Simulation summary

L12 PbPt3 by PET-MAD-S 1.6 (machine-learned potential) → frequency of the lowest Γ-point optical mode (negative values denote imaginary frequencies) 76.02 cm⁻¹
Al4As2InSb3 (space group Cm), ε = +2% along [010], all other strain components zero by r²SCAN → frequency of the lowest Γ-point optical mode (negative values denote imaginary frequencies) 47.07 cm⁻¹
BaGaNiZn (space group R3m) by HSE → frequency of the lowest Γ-point optical mode (negative values denote imaginary frequencies) 50.98 cm⁻¹
AsBr2ClSr3 (space group P4/mmm) by HSEsol → frequency of the lowest Γ-point optical mode (negative values denote imaginary frequencies) 28.97 cm⁻¹